{"compound": "KTlS₃", "space_group": "#36", "system": "+3.38% shear deformation between [001] and [010]", "method": "DFT-r2SCAN", "mean distance to the nearest neighbour [Å]": 2.515, "shortest distance from K to its first shell of neighbours [Å]": 3.135, "longest distance from K to its first shell of neighbours [Å]": 3.658}
{"compound": "MoPtAl₂", "space_group": "#123", "system": "(001) biaxial strain, ε_∥ = -3%, ε_⊥ = 0", "method": "DFT-r2SCAN", "mean distance to the nearest neighbour [Å]": 2.628, "shortest distance from Pt to its first shell of neighbours [Å]": 2.628, "longest distance from Pt to its first shell of neighbours [Å]": 3.360}
{"compound": "VRhSn", "space_group": "F-43m", "system": "on the lattice of TaRhSn", "method": "DFT-r2SCAN", "mean distance to the nearest neighbour [Å]": 2.668, "mean distance from the V site to its 4 nearest neighbours [Å]": 2.668}
{"compound": "SrAgPO₄", "space_group": "#82", "system": "cell parameters taken from CaAgPO₄", "method": "DFT-r2SCAN", "mean distance to the nearest neighbour [Å]": 1.758, "mean distance from the Sr site to its 4 nearest neighbours [Å]": 2.360}
{"compound": "Hg3CdSeTe3", "space_group": "Pmm2", "system": "on the lattice of Hg3ZnSeTe3", "method": "DFT-r2SCAN", "mean distance to the nearest neighbour [Å]": 2.716, "mean distance from the Cd site to its 4 nearest neighbours [Å]": 2.778}
{"compound": "LuBrI₂", "space_group": "#11", "system": "(010) biaxial strain, ε_∥ = +1.5%, ε_⊥ = 0", "method": "r²SCAN+D3(BJ)", "mean distance to the nearest neighbour [Å]": 2.937, "shortest distance from I to its first shell of neighbours [Å]": 2.995, "longest distance from I to its first shell of neighbours [Å]": 3.030}
{"compound": "W₅MoSi₂", "space_group": "#115", "system": "cell parameters taken from V₅MoSi₂", "method": "DFT-r2SCAN", "mean distance to the nearest neighbour [Å]": 2.424, "mean distance from the W site to its 14 nearest neighbours [Å]": 2.738}
{"compound": "Li2ScBiTe4", "space_group": "P2/m", "system": "on the lattice of Li2YBiTe4", "method": "DFT-HSE06", "mean distance to the nearest neighbour [Å]": 3.026, "mean distance from the Sc site to its 6 nearest neighbours [Å]": 2.988}
{"compound": "Hf₂HgI₂Br₂", "space_group": "#12", "system": "cell parameters taken from Ti₂HgI₂Br₂", "method": "DFT-r2SCAN", "mean distance to the nearest neighbour [Å]": 2.933, "mean distance from the Hf site to its 8 nearest neighbours [Å]": 2.906}
{"compound": "RhZn₂Ga", "space_group": "#123", "system": "cell parameters taken from RhCu₂Ga", "method": "DFT-r2SCAN", "mean distance to the nearest neighbour [Å]": 2.544, "mean distance from the Zn site to its 12 nearest neighbours [Å]": 2.619}
{"compound": "InHgBi2P2", "space_group": "Pm", "system": "on the lattice of InHgBi2As2", "method": "DFT-r2SCAN", "mean distance to the nearest neighbour [Å]": 2.827, "mean distance from the P site to its 6 nearest neighbours [Å]": 2.878}
{"compound": "beta-Ga₂O₃", "system": "(010) biaxial strain, ε_∥ = +3%, ε_⊥ = 0", "method": "DFT-r2SCAN", "mean distance to the nearest neighbour [Å]": 1.890, "shortest distance from O to its first shell of neighbours [Å]": 1.851, "longest distance from O to its first shell of neighbours [Å]": 2.109}
{"compound": "BaGa₂B₂O₇", "space_group": "#155", "system": "cell parameters taken from SrGa₂B₂O₇", "method": "DFT-HSE06", "mean distance to the nearest neighbour [Å]": 1.552, "mean distance from the Ba site to its 6 nearest neighbours [Å]": 2.603}
{"compound": "MnGaSn", "space_group": "I4mm", "system": "on the lattice of MnAlSn", "method": "DFT-PBEsol", "mean distance to the nearest neighbour [Å]": 2.591, "mean distance from the Ga site to its 14 nearest neighbours [Å]": 2.880}
{"compound": "NiSi", "space_group": "P213", "system": "on the lattice of NiGe", "method": "DFT-r2SCAN", "mean distance to the nearest neighbour [Å]": 2.376, "mean distance from the Si site to its 13 nearest neighbours [Å]": 2.684}
{"compound": "Ca₂AlF₈", "space_group": "#12", "system": "+1.5% shear deformation between [100] and [010]", "method": "DFT-r2SCAN", "mean distance to the nearest neighbour [Å]": 1.978, "shortest distance from F to its first shell of neighbours [Å]": 1.779, "longest distance from F to its first shell of neighbours [Å]": 2.372}